Computed values

According to DFT (PBEsol), interstitial-mechanism diffusion of H along the Σ5 (210)/[001] symmetric tilt grain boundary of RuAl (CsCl type) (remark: not checked against measurements) has a point-defect segregation energy from bulk RuAl (negative if exothermic) of -0.46 eV.